DFT results

Calculations on a substitutional sulfur impurity at the fluorine site in rhombohedral F6 Ge1 Hg1 (space group R-3, no. 148) (substitution level 1/24) with HSE06 yield a cell parameter a of 5.429 Å, a unit cell dimension c of 14.35 Å, a d_avg (doped site to nearest atom) of 2.349 Å and a lattice volume change on a per-atom basis of 4.348 %. With optPBE-vdW, we obtain for a substitutional nitrogen impurity at the oxygen site (site 4 of 4) in triclinic F1 O4 Rb1 S1 (space group P-1, no. 2) (substitution level 1/16) a net spin magnetic moment per cell of 1 Bohr magnetons and a largest local spin magnetic moment μ_spin of 0.559 Bohr magnetons.